{"formula": "Sr₂CuO₃(010) slab", "sg": "Immm, No. 71", "case": "4.0-Å-thick slab", "xc": "MACE-MPA-0 (machine-learned potential)", "surface energy [J/m2]": 0.89}
{"formula": "InSb", "case": "Sn at the In position, 1 in every 16 substituted", "xc": "MACE-MPA-0 (machine-learned potential)", "substitution energy [eV]": 0.53}
{"formula": "Pt₄GeSi₃", "sg": "P2₁/m, No. 11", "xc": "PET-OMAD-S (machine-learned potential)", "bulk modulus [GPa]": 179}
{"formula": "LaRu3SiGe", "sg": "P63/mmc", "xc": "PET-OMAD-S (machine-learned potential)", "volume [Å³/atom]": 16.8}
{"formula": "Li3GaAlInO6", "sg": "Cm", "xc": "r²SCAN", "calculated band gap [eV]": 4.05}
{"formula": "wurtzite GaP(101̄0) slab", "case": "16.6-Å-thick slab", "xc": "r²SCAN", "ionization potential [eV]": 5.42, "observed": "GaP (F-43m): ionisation energy 6.05 eV"}
{"formula": "corundum-type V2O3", "sg": "R-3c", "case": "(0001) surface, 4.8 Å film", "xc": "PBE", "work function [eV]": 3.22, "observed": "V2O3 (R-3c): work function 4.9 eV (average for clean surface)"}
{"formula": "SiO₂", "sg": "C2, No. 5", "case": "neutral O vacancy (site 3 of 5), supercell size: 24 atoms", "xc": "PBEsol", "mean outward shift of the defect site's first shell of neighbours [Å]": -0.213, "largest shift of a host atom [Å]": 0.399}
{"formula": "Si₇C", "sg": "P4̄3m, No. 215", "xc": "PET-OMAD-S (machine-learned potential)", "highest zone-centre vibration of the computed cell [cm⁻¹]": 592.9, "energy of mixing from C and Si in the Fd-3m structure [meV/atom]": 136.9}
{"formula": "ZnCl2", "sg": "R-3m", "case": "sheet, 2 layers", "xc": "RPBE+D3+U", "ionization potential [eV]": 7.89}
{"formula": "GeSi₂O₆", "sg": "C2, No. 5", "case": "Ga at the Ge position, 1 in every 4 substituted", "xc": "PBE", "net spin moment of the cell [μB]": 1, "largest spin moment on one atom [μB]": 0.156}
{"formula": "ferroelectric LiNbO₃", "sg": "R3c, No. 161", "xc": "AM05", "bulk modulus [GPa]": 105, "observed": "bulk modulus 112 GPa"}
{"formula": "CsRbSnCl6", "sg": "F-43m", "xc": "PET-MAD-S 1.6+D3(BJ) (machine-learned potential)", "bulk modulus [GPa]": 15}
{"formula": "Ge₃Sb₂SeS₂Te₃", "sg": "Cm, No. 8", "xc": "r²SCAN", "density [g/cm³]": 5.200, "mean distance to the nearest neighbour [Å]": 2.592, "lattice constant a [Å]": 12.98, "lattice constant b [Å]": 5.931, "lattice constant c [Å]": 8.856, "β of the conventional cell [°]": 112.4}
{"formula": "CuPt-ordered GaAlAs₂(112̄0) slab", "case": "12.1-Å-thick slab", "xc": "PBE+D3", "ionization potential [eV]": 5.12}
{"formula": "Zn₆S₄SeTe", "sg": "P3m1, No. 156", "case": "neutral Zn vacancy (site 3 of 6), supercell size: 36 atoms", "xc": "PBEsol", "mean outward shift of the defect site's first shell of neighbours [Å]": -0.169, "largest shift of a host atom [Å]": 0.191}